At the DFT-r2SCAN level, BaCuZnP2 [C2/m, no. 12] shows a DOS(E_F) of 0.30 per eV per atom.

At the DFT-r2SCAN level, Zr6CoGe2 [P-62m] shows a DOS(E_F) of 1.13 per eV per atom.

According to DFT-r2SCAN, Mg6AlS8 [Fm-3m] has a DOS(E_F) of 0.54 per eV per atom.

At the DFT-r2SCAN level, Cu5Al2 [Cccm, no. 66] shows a DOS(E_F) of 0.30 per eV per atom.

At the DFT-r2SCAN level, ordered In0.25Ga0.5Al0.25 [P4/mmm, no. 123] shows a DOS(E_F) of 0.41 per eV per atom.

At the DFT-r2SCAN level, SrPd6Al4 [P-6m2] shows a DOS(E_F) of 0.37 per eV per atom.

At the DFT-r2SCAN level, Pd3Ag2Au4 [C2/m] shows a DOS(E_F) of 0.29 per eV per atom.

According to DFT-r2SCAN, CaMg6Ga [Amm2, no. 38] has a DOS(E_F) of 0.41 per eV per atom.

According to DFT-r2SCAN, Mg2Cu4Au3 [C2/m, no. 12] has a DOS(E_F) of 0.26 per eV per atom.

According to DFT-r2SCAN, Ba6RhPt2 [Pnnm, no. 58] has a DOS(E_F) of 0.60 per eV per atom.

At the DFT-r2SCAN level, La2Pd4CuAl3 [P-4m2, no. 115] shows a DOS(E_F) of 0.59 per eV per atom.

According to DFT-r2SCAN, CaNiGe2Si [I4mm, no. 107] has a DOS(E_F) of 0.32 per eV per atom.

According to DFT-r2SCAN, Sc6Ge2AsS3 [C2/m, no. 12] has a DOS(E_F) of 0.20 per eV per atom.

According to DFT-r2SCAN, Bi2ZnO6 [P42/mnm, no. 136] has a DOS(E_F) of 0.037 per eV per atom.

According to DFT-r2SCAN, Ba2AuSi3 [Fmmm, no. 69] has a DOS(E_F) of 0.16 per eV per atom.

At the DFT-r2SCAN level, La4Ni3RuSi4 [P-4m2] shows a DOS(E_F) of 0.60 per eV per atom.

According to DFT-r2SCAN, Y2IrAu3Ga4 [P-4m2] has a DOS(E_F) of 0.43 per eV per atom.

According to DFT-r2SCAN, LiMg4PdAu2 [R-3m] has a DOS(E_F) of 0.28 per eV per atom.

At the DFT-r2SCAN level, SrCa2Cu2Ge2 [R-3m, no. 166] shows a DOS(E_F) of 0.32 per eV per atom.

According to DFT-r2SCAN, TiNi2Ga5 [I4/mmm, no. 139] has a DOS(E_F) of 0.28 per eV per atom.

At the DFT-r2SCAN level, Zr2NbAl [Cmcm, no. 63] shows a DOS(E_F) of 0.74 per eV per atom.

At the DFT-r2SCAN level, ZrSnSb [Fddd, no. 70] shows a DOS(E_F) of 0.48 per eV per atom.

At the DFT-r2SCAN level, Zr2Ni2P3 [C2/m, no. 12] shows a DOS(E_F) of 0.36 per eV per atom.

At the DFT-r2SCAN level, YbMn2 [Ama2, no. 40] shows a DOS(E_F) of 1.07 per eV per atom.